Q: What does HSE06 give for Au incorporated on the Al sublattice (Au_Al) in gallium aluminum phosphide (Ga3AlP4) [No. 215] (chemically ordered alloy) (remark: spin-orbit coupling matters here, and is left out; less sure for a partly filled d or f shell)?
A: The transition level above valence band (+1/0) is 0.21 eV, the transition level below conduction band (+1/0) is 2.08 eV, the transition level above valence band (0/-1) is 0.77 eV, the transition level below conduction band (0/-1) is 1.51 eV, the transition level above valence band (-1/-2) is 1.15 eV and the transition level below conduction band (-1/-2) is 1.13 eV.

Task: estimate the PBE0-D3(BJ)//ωB97X-D3(BJ) result for the pre-reaction complex of the gas-phase insertion TaCl5 + GeH2 → Ta(GeH2Cl)Cl4 (singlet state) (remark: not checked against measurements).
Answer: enthalpy at 298 K relative to the separated reactants -112.9 kJ/mol

Task: estimate the HSE06 ΔSCF on r2SCAN+rVV10 geometries result for a surface O atom (bonded to 3 La, and to Zr of the adsorbate; 0.3 Å below the adsorbate-free surface's top heavy atom) beside the adsorbed product of the step O-Zr(NEtMe)3* + H2O → O-Zr(NEtMe)2(OH)* + HNEtMe (earlier: Zr(NEtMe)4 binds at O-H and loses NEtMe as HNEtMe) on hydroxylated (0001) slab of hexagonal La2O3 (OH coverage: 10.0 nm⁻²) (at a coverage of 0.83/nm²) (remark: its lab check passed, but had no case like this; one of several forms of this termination; the surface is metastable, as it has a lower form; the product may have lower forms; a little less sure, as it converged slowly).
Answer: core-level O 1s binding energy (from the vacuum level of the adsorbate-free surface, calibrated to one measured line) 533.12 eV

Q: What does rev-vdW-DF2 give for CH3CH2I(ads) → C2H5(ads) + I(ads) on Mo(110) at a N(CH3)2 precoverage of 4.5 nm⁻² (simulation cell of 1.12 nm² in the surface plane) (remark: the layer rearranges into a higher form than its reference, and a lower one may exist; the barrier may be too low, as DFT didn't follow the whole path)?
A: The C-I distance in the transition state (breaking bond) is 2.73 Å, the magnitude of the transition state's imaginary frequency (rigid slab) is 133 cm-1, the net Bader charge on the adsorbate in the transition state is -0.41 e and the zero-point correction to the forward barrier is -0.07 eV.

Q: What does transition-state theory on PBEsol give for atomic Cr on single-layer graphene (isolated adatom) (remark: the same calculation in r2SCAN+rVV10 missed its lab check on barriers; the prefactor is assumed, and may be tenfold off; only a scale, as the barrier is under 3 kT)?
A: The rate per path of hopping in the easiest direction (25 °C) is 3.9e+11 s⁻¹, the rate per path of hopping in the easiest direction (100 °C) is 8.5e+11 s⁻¹, the rate per path of hopping in the easiest direction (250 °C) is 2.3e+12 s⁻¹ and the rate per path of hopping in the easiest direction (400 °C) is 4.1e+12 s⁻¹.

Q: What does DD-PBE0 on HSE06 geometries give for Ru incorporated on the Zr sublattice (Ru_Zr) in monoclinic zirconia (charge -1, spin 1/2, about C1 symmetry, nucleus: Zr with 7 O at 2.05 to 2.27 Å, 3.17 Å from the atom with the most spin) (remark: hardly checked against measurements for such a metal; the isotropic part is numerically unsure by about 3 MHz; the isotropic part lacks core polarization)?
A: The isotropic ⁹¹Zr hyperfine coupling a is -12.4 MHz.

Q: What does r2SCAN with HSE06 band edges give for Er incorporated on the Al sublattice (Er_Al) in indium aluminum phosphide (InAl3P4) [No. 215] (chemically ordered alloy)?
A: The only stable charge is 0.00 e.

Q: What does PBEsol give for the band of the N-H stretch of hydrogen-bonded NH2 bonded to Hf and Si (the lower in wavenumber of 2 such; one mode per cell) at the reacting site after the step N-HfCl3* + NH3 → N-HfCl2(NH2)* + HCl (earlier: HfCl4 binds at N-H and loses Cl as HCl) on (0001)-oriented β-Si3N4 with 6.0 NH2 and 6.0 NH surface species per nm² (lateral cell size 1.5 nm²) (remark: not checked against measurements; the product may have lower forms)?
A: The infrared intensity (per cell, field normal to the surface) is 25 km/mol.

Task: estimate the r2SCAN+rVV10 result for a neutral Al atom on C's site in H-covered diamond(110) (1.07 nm² cell).
Answer: mean length of the Al atom's bonds to the host (in the top atomic layer) 1.97 Å, mean length of the Al atom's bonds to the host (in the fifth atomic layer) 2.11 Å and mean length of the Al atom's bonds to the host (in the top atomic layer, without that site's H) 1.84 Å

Task: estimate the HSE06 result for Si-on-Hf substitutional defect near the amorphous HfO2/amorphous SiO2 heterointerface (interface 2, depth 0.3 Å into a-HfO2, 7 oxygen neighbors) (remark: one site in one model; this method missed its lab check).
Answer: isotropic O-17 hyperfine coupling of the atom with the most spin (charge state +1) -41.4 MHz

Task: estimate the ωB97M-V/SMD//B3LYP-D4 result for the aqueous cleavage of the Si-H bond of SiH(OH)2-H by HF (3 further explicit waters, etchant at 1 mol/L, an alternative to the lowest path found, associative path) (remark: this method missed its lab check; a structure keeps a stray imaginary mode).
Answer: Gibbs energy barrier at 25 °C (largest rise from the reactants or any minimum reached first) 72.9 kJ/mol

Task: estimate the r2SCAN result for an O atom (bonded to 4 In; 3.04 Å from the defect) at an O vacancy holding one H (charge -1; as H on metal; the missing O was bonded to 3 In; nearest metals In at 1.8 Å, In at 2.2 Å, In at 2.2 Å, In at 2.9 Å and In at 3.6 Å) in amorphous In-Ga-Zn-O (In:Ga:Zn = 10:1:1) (remark: not checked against measurements; a learned potential made the glass; it may ionize in a larger cell; metals trap two of the electrons, and in HSE06 such forms are almost never as stable as charge +1; without the cell's charged background, about 0.2 eV higher per unit of positive charge; with the core hole its sign may differ).
Answer: initial-state O 1s binding-energy shift (relative to its element's mean in the defect-free film) -0.18 eV and initial-state O 1s binding-energy shift (relative to the same atom without the defect) 0.02 eV

Task: estimate the r2SCAN+rVV10 result for the ligand transfer F* + NbCl5 → Cl* + NbFCl4, which hands Cl to a top La atom (originally bonded to 9 F) on (0001) LaF3 surface (lateral cell area of 1.33 nm²).
Answer: length of the new Cl-La bond in the product 3.10 Å

Q: What does harmonic transition-state theory on RPBE//rev-vdW-DF2 give for the reaction Rh(acac)(cod)* → Rh(cyclo[CCH2CH2CHCHCH2CH2CH])(acac)* + H* on Rh(211) precovered with 5.6 CH3 per nm² (1.78 nm² cell, acac: acetylacetonate, cod: 1,5-cyclooctadiene) (remark: may be too fast, as any rise to the separated fragments isn't counted; the reactant is unbound in this method, so this means little)?
A: The log10 of the forward rate constant in s⁻¹ (200 °C) is 12.3, the log10 of the forward rate constant in s⁻¹ (300 °C) is 12.4 and the log10 of the forward rate constant in s⁻¹ (400 °C) is 12.4.

Task: estimate the r2SCAN+rVV10 result for the Zn interstitial (Zn_i) in magnesium cadmium telluride (Mg3CdTe4) [No. 215] (chemically ordered alloy).
Answer: Bader charge of the Zn atom (defect charge +2) 0.56 e and Bader charge of the Zn atom (defect charge 0) -0.26 e

Task: estimate the HSE06 result for Ag incorporated on the Al sublattice (Ag_Al) in AlN (aluminum nitride) (charge +1, spin 3/2, about C3v symmetry, nucleus: N with 3 Al at 1.88 to 1.90 Å and 1 Ag at 2.12 Å, 2.12 Å from the atom with the most spin, mean of 3 alike).
Answer: net p spin on the atom (in its PAW sphere) 0.353 electrons

Q: What does RPBE on r2SCAN geometries give for Cr diffusion by exchange with a vacancy in Ti2CN [No. 141] (atomically ordered alloy, impurity substituting for titanium and paired with a vacant titanium site) (remark: not checked against measurements)?
A: The solute-vacancy binding energy (positive if they attract) is 0.16 eV.

Q: What does r2SCAN-D4/SMD//B3LYP-D4 with no outer waters give for the aqueous equilibrium [Cu(H2O)4]⁺ + C6H18N4 ⇌ [Cu(C6H18N4)]⁺ + 4 H2O (ligand, in any protonation state: triethylenetetramine) (remark: the same calculation in ωB97M-V/SMD missed its lab check; the method's mean absolute error on like measurements is 10.1 log units)?
A: The log10 of the binding constant at 25 °C is 25.0.

Q: What does LDA on PBEsol geometries give for randomly placed Co atoms on Si sites in CoSi2 [Fm-3m] (12.1 per 100 lattice sites, or 18% of the Si sites, begun with parallel moments)?
A: The mean size of an atom's magnetic moment is 0.12 μB and the largest size of an atom's magnetic moment is 1.21 μB.

Task: estimate the RPBE//r2SCAN+rVV10 result for the reaction Sn* + 4 F* + HNMe2(g) → Sn vacancy + SnF3(NMe2)(g) + HF(g) at a top Sn atom (originally bonded to 5 O and 1 F) on fluorinated (110)-oriented rutile SnO2 with a surface fluorine concentration of 9.3 atoms nm⁻² (lateral cell area of 1.29 nm²) (remark: r2SCAN+rVV10 missed its lab check on which materials etch; sensitive to the slab's thickness).
Answer: overall reaction energy per atom removed 3.06 eV

Q: What does HSE06 on r2SCAN+rVV10 geometries give for planar-constrained hexagonal h-ZnO with 8.33% of the cations replaced by Ca (epitaxially strained to the (0001) plane of the wurtzite phase at +1% biaxial strain, single Zn44Ca4O48 SQS) (remark: not checked against measurements)?
A: The energy relative to the wurtzite film is 206.4 meV per formula unit.

Task: estimate the harmonic transition-state theory on RPBE//rev-vdW-DF2 result for the loss of one H atom from adsorbed CH3CH2OH to the Pt(111) surface, leaving CH3CH2O* and H* (remark: the reactant is unbound in this method, so this means little).
Answer: log10 of the forward rate constant in s⁻¹ (200 °C) 4.6, log10 of the forward rate constant in s⁻¹ (300 °C) 6.0 and log10 of the forward rate constant in s⁻¹ (400 °C) 6.9

Q: What does ωB97M-V/SMD//B3LYP-D4 give for Ge–H bond cleavage in GeH3-H by NH2O⁻ in aqueous solution (extra explicit H2O: 3, etchant: 1 mol/L, pathway: direct, no adduct) (remark: this method missed its lab check; a lower path may exist; ωB97M-V's barriers for Ge and SiGe are far above those from measured etch rates)?
A: The gas-phase electronic part of the Gibbs energy barrier at 25 °C is 111.3 kJ/mol, the continuum solvation part of the Gibbs energy barrier at 25 °C is -23.2 kJ/mol, the zero-point part of the Gibbs energy barrier at 25 °C is -8.9 kJ/mol, the thermal enthalpy part of the Gibbs energy barrier at 25 °C is 1.9 kJ/mol and the entropic (-TΔS) part of the Gibbs energy barrier at 25 °C is 35.9 kJ/mol.

Task: estimate the HSE06 on r2SCAN geometries result for an O atom (bonded to 3 Ga; 3.90 Å from the defect) at interstitial H (charge -1; as a hydroxyl; nearest metals Ga at 2.3 Å, Ga at 2.5 Å, Ga at 2.7 Å, Ga at 2.8 Å and Ga at 3.0 Å) in amorphous Ga2O3 (remark: such values missed their lab check; a learned potential made the glass; metals trap two of the electrons; includes a lasting rearrangement of the glass).
Answer: quadrupole coupling C_Q of ¹⁷O 5.86 MHz